An unsupported nanowire of diameter 1.06 nm with its axis along [100], made of RhSi (space group P2₁3) (32 atoms per unit cell, composition Rh₁₆Si₁₆, T = 300 K, transport along the wire axis) was studied in PBEsol + non-self-consistent spin-orbit coupling on rescaled r2SCAN geometries (remark: not checked against measurements), where its ballistic-limit conductance (chemical potential shift Δμ = -0.2 eV) equals 2.60 G₀, its ballistic-limit conductance (chemical potential shift Δμ = -0.1 eV) equals 2.44 G₀, its ballistic-limit conductance (chemical potential shift Δμ = +0.1 eV) equals 2.31 G₀ and its ballistic-limit conductance (chemical potential shift Δμ = +0.2 eV) equals 2.27 G₀.
A free-standing 0.81 nm diameter [100] nanowire of RuSi (space group Pm-3m) (12 atoms per repeat, as Ru6Si6, 300 K, current along the wire) was studied in PBEsol + non-self-consistent spin-orbit coupling on rescaled r2SCAN geometries (remark: not checked against measurements; functionals differ widely on its moments; its moments gain little, and may vanish with more k-points), where its Sharvin conductance equals 5.93 G₀, its specific ballistic conductance Gb/A equals 0.904 ×10¹⁵ S/m², its ballistic conductance per unit area relative to bulk equals 2.06 and its relative conductivity σ/σ_bulk (constant-τ approximation, same τ for both) equals 0.727.
Within RPBE on rescaled r2SCAN geometries, a free-standing 0.65 nm diameter [100] nanowire of CoSi (space group P213) (14 atoms per repeat, as Co7Si7, 300 K, current along the wire) (remark: not checked against measurements; partly reconstructed from the ideal cut) is found to have a ballistic-limit conductance (chemical potential shift Δμ = -0.2 eV) of 2.36 G₀, a ballistic-limit conductance (chemical potential shift Δμ = -0.1 eV) of 3.13 G₀, a ballistic-limit conductance (chemical potential shift Δμ = +0.1 eV) of 2.54 G₀ and a ballistic-limit conductance (chemical potential shift Δμ = +0.2 eV) of 1.48 G₀.
Within RPBE on rescaled r2SCAN geometries, a free-standing 0.75 nm diameter [110] nanowire of TiN (space group Fm-3m) (14 atoms per repeat, as Ti7N7, 300 K, current along the wire) (remark: not checked against measurements) is found to have a ballistic-limit conductance (chemical potential shift Δμ = -0.2 eV) of 3.03 G₀, a ballistic-limit conductance (chemical potential shift Δμ = -0.1 eV) of 2.55 G₀, a ballistic-limit conductance (chemical potential shift Δμ = +0.1 eV) of 1.93 G₀ and a ballistic-limit conductance (chemical potential shift Δμ = +0.2 eV) of 3.50 G₀.
An unsupported nanowire of diameter 1.66 nm with its axis along [110], made of NiSi₂ (space group Fm3̄m) (63 atoms per unit cell, composition Ni₂₁Si₄₂, T = 300 K, transport along the wire axis) was studied in RPBE on rescaled r2SCAN geometries (remark: not checked against measurements), where its ballistic-limit conductance (chemical potential shift Δμ = -0.2 eV) equals 14.7 G₀, its ballistic-limit conductance (chemical potential shift Δμ = -0.1 eV) equals 15.7 G₀, its ballistic-limit conductance (chemical potential shift Δμ = +0.1 eV) equals 14.8 G₀ and its ballistic-limit conductance (chemical potential shift Δμ = +0.2 eV) equals 14.7 G₀.
Within RPBE on rescaled r2SCAN geometries, an unsupported nanowire of diameter 0.43 nm with its axis along [100], made of Ru₂Si (space group Pnma) (6 atoms per unit cell, composition Ru₄Si₂, T = 300 K, transport along the wire axis) (remark: not checked against measurements) is found to have a Sharvin conductance of 1.67 G₀, a specific ballistic conductance Gb/A of 0.857 ×10¹⁵ S/m², a ballistic conductance per unit area relative to bulk of 1.71, a relative conductivity σ/σ_bulk (constant-τ approximation, same τ for both) of 3.32 and a percentage of ballistic conductance carried by majority-spin electrons of 60 %.
Within RPBE on rescaled r2SCAN geometries, an unsupported nanowire of diameter 0.55 nm with its axis along [001], made of TiSi₂ (space group Cmcm) (6 atoms per unit cell, composition Ti₂Si₄, T = 300 K, transport along the wire axis) (remark: not checked against measurements) is found to have a Sharvin conductance of 2.49 G₀, a specific ballistic conductance Gb/A of 0.793 ×10¹⁵ S/m², a ballistic conductance per unit area relative to bulk of 2.17, a relative conductivity σ/σ_bulk (constant-τ approximation, same τ for both) of 1.90 and a percentage of ballistic conductance carried by majority-spin electrons of 80 %.
Within PBEsol + non-self-consistent spin-orbit coupling on rescaled r2SCAN geometries, an unsupported nanowire of diameter 0.8 nm with its axis along [110], made of RhAl (space group Pm3̄m) (16 atoms per unit cell, composition Al₈Rh₈, T = 300 K, transport along the wire axis) (remark: not checked against measurements) is found to have a Sharvin conductance of 3.41 G₀, a specific ballistic conductance Gb/A of 0.528 ×10¹⁵ S/m², a ballistic conductance per unit area relative to bulk of 1.25 and a relative conductivity σ/σ_bulk (constant-τ approximation, same τ for both) of 0.883.
An unsupported nanowire of diameter 1.18 nm with its axis along [111], made of Mo (space group Im3̄m) (periodic cell of 19 atoms, current parallel to the wire, at 300 K) was studied in PBEsol on rescaled r2SCAN geometries (remark: not checked against measurements), where its ballistic-limit conductance (chemical potential shift Δμ = -0.2 eV) equals 16.8 G₀, its ballistic-limit conductance (chemical potential shift Δμ = -0.1 eV) equals 17.7 G₀, its ballistic-limit conductance (chemical potential shift Δμ = +0.1 eV) equals 20.0 G₀ and its ballistic-limit conductance (chemical potential shift Δμ = +0.2 eV) equals 24.8 G₀.
An unsupported nanowire of diameter 0.76 nm with its axis along [001], made of PtSi (space group Pnma) (18 atoms per unit cell, composition Pt₉Si₉, T = 300 K, transport along the wire axis) was studied in PBEsol + non-self-consistent spin-orbit coupling on rescaled r2SCAN geometries (remark: not checked against measurements; partly reconstructed from the ideal cut), where its Sharvin conductance equals 1.43 G₀, its specific ballistic conductance Gb/A equals 0.244 ×10¹⁵ S/m², its ballistic conductance per unit area relative to bulk equals 0.627 and its relative conductivity σ/σ_bulk (constant-τ approximation, same τ for both) equals 0.313.
Within r2SCAN, a free-standing 0.75 nm diameter [100] nanowire of Cu (space group Fm-3m) (14 atoms per repeat, 300 K, current along the wire) (remark: not checked against measurements) is found to have a Sharvin conductance of 6.84 G₀, a specific ballistic conductance Gb/A of 1.18 ×10¹⁵ S/m², a ballistic conductance per unit area relative to bulk of 1.07 and a relative conductivity σ/σ_bulk (constant-τ approximation, same τ for both) of 0.876.
An unsupported nanowire of diameter 0.79 nm with its axis along [0001], made of Pd₂Si (space group P6̄2m) (12 atoms per unit cell, composition Pd₈Si₄, T = 300 K, transport along the wire axis) was studied in PBEsol + non-self-consistent spin-orbit coupling on rescaled r2SCAN geometries (remark: not checked against measurements; very sensitive to the Fermi level), where its Sharvin conductance equals 2.86 G₀, its specific ballistic conductance Gb/A equals 0.463 ×10¹⁵ S/m², its ballistic conductance per unit area relative to bulk equals 0.975 and its relative conductivity σ/σ_bulk (constant-τ approximation, same τ for both) equals 0.424.
Within PBEsol on rescaled r2SCAN geometries, a free-standing 0.85 nm diameter [010] nanowire of TiSi (space group Pnma) (14 atoms per repeat, as Ti7Si7, 300 K, current along the wire) (remark: not checked against measurements) is found to have a Sharvin conductance of 3.28 G₀, a specific ballistic conductance Gb/A of 0.452 ×10¹⁵ S/m², a ballistic conductance per unit area relative to bulk of 1.72, a relative conductivity σ/σ_bulk (constant-τ approximation, same τ for both) of 0.994 and a percentage of ballistic conductance carried by majority-spin electrons of 59 %.
Within PBEsol on rescaled r2SCAN geometries, a free-standing 0.48 nm diameter [10-10] nanowire of Os (space group P63/mmc) (6 atoms per repeat, 300 K, current along the wire) (remark: not checked against measurements) is found to have a ballistic-limit conductance (chemical potential shift Δμ = -0.2 eV) of 2.70 G₀, a ballistic-limit conductance (chemical potential shift Δμ = -0.1 eV) of 2.99 G₀, a ballistic-limit conductance (chemical potential shift Δμ = +0.1 eV) of 3.80 G₀ and a ballistic-limit conductance (chemical potential shift Δμ = +0.2 eV) of 3.57 G₀.
Within PBEsol + non-self-consistent spin-orbit coupling on rescaled r2SCAN geometries, an unsupported nanowire of diameter 1.73 nm with its axis along [111], made of Ta (space group Im3̄m) (periodic cell of 37 atoms, current parallel to the wire, at 300 K) (remark: not checked against measurements; functionals differ widely on its moments; its moments gain little, and may vanish with more k-points; the k-mesh may miscount a channel) is found to have a ballistic-limit conductance (chemical potential shift Δμ = -0.2 eV) of 20.9 G₀, a ballistic-limit conductance (chemical potential shift Δμ = -0.1 eV) of 21.5 G₀, a ballistic-limit conductance (chemical potential shift Δμ = +0.1 eV) of 23.3 G₀ and a ballistic-limit conductance (chemical potential shift Δμ = +0.2 eV) of 23.6 G₀.
A free-standing 1.73 nm diameter [111] nanowire of Nb (space group Im-3m) (37 atoms per repeat, 300 K, current along the wire) was studied in RPBE on rescaled r2SCAN geometries (remark: not checked against measurements; functionals differ widely on its moments; its moments gain little, and may vanish with more k-points; the k-mesh may miscount a channel), where its ballistic-limit conductance (chemical potential shift Δμ = -0.2 eV) equals 27.8 G₀, its ballistic-limit conductance (chemical potential shift Δμ = -0.1 eV) equals 26.6 G₀, its ballistic-limit conductance (chemical potential shift Δμ = +0.1 eV) equals 27.1 G₀ and its ballistic-limit conductance (chemical potential shift Δμ = +0.2 eV) equals 24.5 G₀.
Within r2SCAN, an unsupported nanowire of diameter 1.28 nm with its axis along [001], made of WSi₂ (space group I4/mmm) (75 atoms per unit cell, composition W₂₅Si₅₀, T = 300 K, transport along the wire axis) (remark: not checked against measurements) is found to have a Sharvin conductance of 8.89 G₀, a specific ballistic conductance Gb/A of 0.533 ×10¹⁵ S/m², a ballistic conductance per unit area relative to bulk of 3.95 and a relative conductivity σ/σ_bulk (constant-τ approximation, same τ for both) of 2.20.
Within r2SCAN, a free-standing 1.58 nm diameter [111] nanowire of Al (space group Fm-3m) (85 atoms per repeat, 300 K, current along the wire) (remark: not checked against measurements) is found to have a Sharvin conductance of 17.3 G₀, a specific ballistic conductance Gb/A of 0.686 ×10¹⁵ S/m², a ballistic conductance per unit area relative to bulk of 0.488 and a relative conductivity σ/σ_bulk (constant-τ approximation, same τ for both) of 0.284.
An unsupported nanowire of diameter 1.33 nm with its axis along [111], made of IrAl (space group Pm3̄m) (54 atoms per unit cell, composition Al₂₇Ir₂₇, T = 300 K, transport along the wire axis) was studied in PBEsol on rescaled r2SCAN geometries (remark: not checked against measurements; functionals differ widely on its moments; its moments gain little, and may vanish with more k-points; the k-mesh may miscount a channel), where its ballistic-limit conductance (chemical potential shift Δμ = -0.2 eV) equals 7.09 G₀, its ballistic-limit conductance (chemical potential shift Δμ = -0.1 eV) equals 6.71 G₀, its ballistic-limit conductance (chemical potential shift Δμ = +0.1 eV) equals 5.65 G₀ and its ballistic-limit conductance (chemical potential shift Δμ = +0.2 eV) equals 5.24 G₀.
Within RPBE on rescaled r2SCAN geometries, a free-standing 0.57 nm diameter [100] nanowire of Mo2N (space group I41/amd) (9 atoms per repeat, as Mo6N3, 300 K, current along the wire) (remark: not checked against measurements; partly reconstructed from the ideal cut) is found to have a ballistic-limit conductance (chemical potential shift Δμ = -0.2 eV) of 1.73 G₀, a ballistic-limit conductance (chemical potential shift Δμ = -0.1 eV) of 0.643 G₀, a ballistic-limit conductance (chemical potential shift Δμ = +0.1 eV) of 0.742 G₀ and a ballistic-limit conductance (chemical potential shift Δμ = +0.2 eV) of 1.73 G₀.
An unsupported nanowire of diameter 1.65 nm with its axis along [110], made of MoSi₂ (space group I4/mmm) (72 atoms per unit cell, composition Mo₂₄Si₄₈, T = 300 K, transport along the wire axis) was studied in PBEsol on rescaled r2SCAN geometries (remark: not checked against measurements; the k-mesh may miscount a channel), where its Sharvin conductance equals 4.64 G₀, its specific ballistic conductance Gb/A equals 0.170 ×10¹⁵ S/m², its ballistic conductance per unit area relative to bulk equals 1.40 and its relative conductivity σ/σ_bulk (constant-τ approximation, same τ for both) equals 0.368.
Within PBEsol on rescaled r2SCAN geometries, an unsupported nanowire of diameter 0.8 nm with its axis along [010], made of NiSi (space group Pnma) (14 atoms per unit cell, composition Ni₇Si₇, T = 300 K, transport along the wire axis) (remark: not checked against measurements; partly reconstructed from the ideal cut; functionals differ widely on its moments; its moments gain little, and may vanish with more k-points) is found to have a Sharvin conductance of 4.29 G₀, a specific ballistic conductance Gb/A of 0.670 ×10¹⁵ S/m², a ballistic conductance per unit area relative to bulk of 1.16 and a relative conductivity σ/σ_bulk (constant-τ approximation, same τ for both) of 0.730.
Within PBEsol on rescaled r2SCAN geometries, an unsupported nanowire of diameter 0.44 nm with its axis along [0001], made of TaN (space group P6̄m2) (4 atoms per unit cell, composition Ta₂N₂, T = 300 K, transport along the wire axis) (remark: not checked against measurements) is found to have a ballistic-limit conductance (chemical potential shift Δμ = -0.2 eV) of 1.30 G₀, a ballistic-limit conductance (chemical potential shift Δμ = -0.1 eV) of 1.86 G₀, a ballistic-limit conductance (chemical potential shift Δμ = +0.1 eV) of 1.95 G₀ and a ballistic-limit conductance (chemical potential shift Δμ = +0.2 eV) of 1.56 G₀.
A free-standing 0.74 nm diameter [010] nanowire of IrSi (space group Pnma) (10 atoms per repeat, as Ir5Si5, 300 K, current along the wire) was studied in PBEsol + non-self-consistent spin-orbit coupling on rescaled r2SCAN geometries (remark: not checked against measurements; functionals differ widely on its moments; its moments gain little, and may vanish with more k-points), where its ballistic-limit conductance (chemical potential shift Δμ = -0.2 eV) equals 2.98 G₀, its ballistic-limit conductance (chemical potential shift Δμ = -0.1 eV) equals 3.70 G₀, its ballistic-limit conductance (chemical potential shift Δμ = +0.1 eV) equals 4.03 G₀ and its ballistic-limit conductance (chemical potential shift Δμ = +0.2 eV) equals 3.93 G₀.
An unsupported nanowire of diameter 0.82 nm with its axis along [100], made of RuAl (space group Pm3̄m) (12 atoms per unit cell, composition Al₆Ru₆, T = 300 K, transport along the wire axis) was studied in r2SCAN (remark: not checked against measurements; magnetic here, unlike the bulk, perhaps spuriously; functionals differ widely on its moments), where its ballistic-limit conductance (chemical potential shift Δμ = -0.2 eV) equals 8.90 G₀, its ballistic-limit conductance (chemical potential shift Δμ = -0.1 eV) equals 7.85 G₀, its ballistic-limit conductance (chemical potential shift Δμ = +0.1 eV) equals 6.57 G₀ and its ballistic-limit conductance (chemical potential shift Δμ = +0.2 eV) equals 7.79 G₀.
Within PBEsol on rescaled r2SCAN geometries, an unsupported nanowire of diameter 1.5 nm with its axis along [110], made of PtAl (space group P2₁3) (84 atoms per unit cell, composition Al₄₂Pt₄₂, T = 300 K, transport along the wire axis) (remark: not checked against measurements; functionals differ widely on its moments; the k-mesh may miscount a channel) is found to have a Sharvin conductance of 4.29 G₀, a specific ballistic conductance Gb/A of 0.189 ×10¹⁵ S/m², a ballistic conductance per unit area relative to bulk of 0.933 and a relative conductivity σ/σ_bulk (constant-τ approximation, same τ for both) of 0.377.
An unsupported nanowire of diameter 0.57 nm with its axis along [100], made of Au (space group Fm3̄m) (periodic cell of 6 atoms, current parallel to the wire, at 300 K) was studied in r2SCAN (remark: not checked against measurements; partly reconstructed from the ideal cut), where its Sharvin conductance equals 3.00 G₀, its specific ballistic conductance Gb/A equals 0.910 ×10¹⁵ S/m², its ballistic conductance per unit area relative to bulk equals 1.05 and its relative conductivity σ/σ_bulk (constant-τ approximation, same τ for both) equals 1.08.
Within r2SCAN, a free-standing 1.51 nm diameter [110] nanowire of Ag (space group Fm-3m) (30 atoms per repeat, 300 K, current along the wire) (remark: not checked against measurements) is found to have a ballistic-limit conductance (chemical potential shift Δμ = -0.2 eV) of 21.5 G₀, a ballistic-limit conductance (chemical potential shift Δμ = -0.1 eV) of 22.8 G₀, a ballistic-limit conductance (chemical potential shift Δμ = +0.1 eV) of 22.0 G₀ and a ballistic-limit conductance (chemical potential shift Δμ = +0.2 eV) of 21.3 G₀.
Within RPBE on rescaled r2SCAN geometries, an unsupported nanowire of diameter 1.56 nm with its axis along [0001], made of MoP (space group P6̄m2) (42 atoms per unit cell, composition Mo₂₁P₂₁, T = 300 K, transport along the wire axis) (remark: not checked against measurements; functionals differ widely on its moments; its moments gain little, and may vanish with more k-points; the k-mesh may miscount a channel) is found to have a Sharvin conductance of 13.0 G₀, a specific ballistic conductance Gb/A of 0.524 ×10¹⁵ S/m², a ballistic conductance per unit area relative to bulk of 0.712, a relative conductivity σ/σ_bulk (constant-τ approximation, same τ for both) of 0.290 and a percentage of ballistic conductance carried by majority-spin electrons of 42 %.
Within RPBE on rescaled PBEsol geometries, an unsupported nanowire of diameter 0.66 nm with its axis along [110], made of CoAl (space group Pm3̄m) (12 atoms per unit cell, composition Al₆Co₆, T = 300 K, transport along the wire axis) (remark: not checked against measurements) is found to have a ballistic-limit conductance (chemical potential shift Δμ = -0.2 eV) of 4.51 G₀, a ballistic-limit conductance (chemical potential shift Δμ = -0.1 eV) of 3.46 G₀, a ballistic-limit conductance (chemical potential shift Δμ = +0.1 eV) of 3.21 G₀ and a ballistic-limit conductance (chemical potential shift Δμ = +0.2 eV) of 2.90 G₀.
Within PBEsol, an unsupported nanowire of diameter 0.56 nm with its axis along [101̄0], made of Co (space group P6₃/mmc) (periodic cell of 10 atoms, current parallel to the wire, at 300 K) (remark: not checked against measurements; a lower magnetic state may have been missed) is found to have a ballistic-limit conductance (chemical potential shift Δμ = -0.2 eV) of 2.64 G₀, a ballistic-limit conductance (chemical potential shift Δμ = -0.1 eV) of 3.47 G₀, a ballistic-limit conductance (chemical potential shift Δμ = +0.1 eV) of 4.53 G₀ and a ballistic-limit conductance (chemical potential shift Δμ = +0.2 eV) of 4.70 G₀.
Within RPBE on rescaled r2SCAN geometries, an unsupported nanowire of diameter 1.06 nm with its axis along [0001], made of WC (space group P6̄m2) (24 atoms per unit cell, composition W₁₂C₁₂, T = 300 K, transport along the wire axis) (remark: not checked against measurements; functionals differ widely on its moments) is found to have a ballistic-limit conductance (chemical potential shift Δμ = -0.2 eV) of 8.38 G₀, a ballistic-limit conductance (chemical potential shift Δμ = -0.1 eV) of 6.39 G₀, a ballistic-limit conductance (chemical potential shift Δμ = +0.1 eV) of 9.70 G₀ and a ballistic-limit conductance (chemical potential shift Δμ = +0.2 eV) of 9.35 G₀.